C_B(-1,0) C_B(0,0) C_B(1,0) C_B(1,1) C_N(-1,-1) C_N(0,-1) C_N(1,0) Be_B(0,1) defect complex in hBN at strain ε = (0%, +1%) by r2SCAN ΔSCF energy and orbital transition dipole, with a fixed refractive index => radiative recombination lifetime 1.51 ns